Calculated properties

| Compound | Space group | Case | Method | Remark | Result |
|---|---|---|---|---|---|
| β-gallium monosulfide | - | - | derived from AMSET without the carriers' screening of phonons (r2SCAN's bands fitted to HSE06's, with spin-orbit coupling), and from the phonons' Boltzmann equation (r2SCAN+rVV10) | - | maximum n-type thermoelectric figure of merit at 600 K (κ_L scaled from 300 K) 0.106 |
| KInO | C2/m | - | r2SCAN+rVV10 | - | volumetric mass density 4.23 g/cm3; energy relative to competing phases 44 meV/atom; cohesive energy 3.43 eV/atom |
| BeGeO₄Pb | Cm, #8 | - | r²SCAN | - | volume 13.5 Å³/atom |
| Cd₂Na | P6/mmm, #191 | - | r2SCAN+rVV10, for the best-conducting or the mean polarisation | - | energy ħω_pl of the lowest plasma resonance (highest-conductivity or mean polarisation) 7.95 eV |
| zircon-type BNbO₄ | - | - | r²SCAN | - | BTE-calculated LTC along the a axis at 300 K using r2SCAN 34.50 W/m-K; κ_L along b at 300 K (r2SCAN, phonon BTE) 34.50 W/m-K; c-axis κ_lat at 300 K from first-principles Boltzmann transport (r²SCAN) 46.20 W/m-K; phonon mean free path at 50% cumulative lattice thermal conductivity at 300 K (BTE, r2SCAN) 108.8 nm; isotopically pure average lattice thermal conductivity at 300 K (r2SCAN, BTE) 38.57 W/m-K; four-phonon contribution to the total scattering rate of heat-carrying phonons at 300 K (BTE, r2SCAN) 2.4 % |
| Pt2AgCd4 | R-3m | - | r²SCAN | - | volume 19.3 Å³/atom |
| CrB-type strontium monosilicide | - | - | r²SCAN | - | net spin moment 0.00 μB per atom |
| Li₂O₆TeZr | R3, #146 | - | PBE0, of the electrons alone, at long wavelengths | - | linear birefringence 0.034; refractive index 1.932 |
| wolframite-type ScNbO4 | P2/c | temperature: 300 | HSE | - | lattice thermal conductivity along the c axis at 300 K (BTE, HSE06) 10.82 W/m-K |
| O₆ScY₃ | R3, #146 | temperature: 600, bands: hse06, carriers: holes, doping: 19 | r2SCAN's bands fitted to HSE06's (with spin-orbit coupling) | - | band-gap energy of the bands employed, from HSE06 with spin-orbit coupling (SOC) 6.20 eV |
| (010)-oriented Mo₃Nb surface | Immm, #71 | - | r²SCAN | - | work function Φ 4.50 eV |
| (061)-oriented CuGe₄Zr₂ surface | Cmcm, #63 | - | r²SCAN | - | work function Φ 4.53 eV |
| barium digermanate | Cmce, #64 | - | r2SCAN+rVV10 | - | max. principal κ_L (300 K, BTE, r2SCAN) 7.61 W/m-K |
| Ga₄GeSb₂Se | I4̄2m, #121 | - | r²SCAN | - | ε_elec from r2SCAN 14.43 |
| Mo₂RuSe₄ | P1̄, #2 | - | Boltzmann equation in r2SCAN+rVV10 | - | r2SCAN BTE coherent share of κ_lat at 300 K 0.67 %; κ_ph anisotropy ratio (max/min, 300 K, r2SCAN-BTE) 1.24; 300 K lattice thermal conductivity (LTC) in the lowest-κ direction from r2SCAN Boltzmann transport calculations 8.97 W/m-K; r2SCAN BTE mode-averaged phonon linewidth normalized by frequency at 300 K 0.48 %; mean phonon thermal conductivity κ_ph at 300 K calculated using r2SCAN with van der Waals corrections 10.14 W/m-K |
| MnScSi | P6̄2m, #189 | - | r²SCAN | - | formation energy from the elements -0.67 eV/atom |
| Cu₃Ge₄K₂O₁₄Si | P1̄, #2 | - | r2SCAN+U | - | volumetric mass density 4.24 g/cm3; energy relative to competing phases 49 meV/atom |
| F₉Ir₂Pd | P321, #150 | - | HSE | - | theoretical smallest direct gap 0.54 eV |
| LiMgIn | P63/mmc | - | r²SCAN | - | formation energy from the elements -0.25 eV/atom |
| InAsSe | Pnma | - | HSE06+D3 | relaxed again to a volume 9% smaller than its try's, with a line 88% as strong at 206 cm⁻¹ | HSE06 Raman shift of the most intense line 189 cm^-1 |
| RhSSn | P2₁/c, #14 | - | r2SCAN+rVV10 | - | volumetric mass density 7.58 g/cm3; energy relative to competing phases -14 meV/atom; cohesive energy 4.76 eV/atom |
| (211)-oriented chalcopyrite silver gallium ditelluride surface | - | - | r²SCAN | - | γ_surf 0.37 J/m2 |
| GaTe₂Y₃ | C2/m, #12 | - | HSE | - | volume 28.4 Å³/atom |
| AsAuCa | P6₃/mmc, #194 | - | time-dependent r2SCAN | - | position of the main maximum of −Im(1/ε) in TD-DFT 15.7 eV |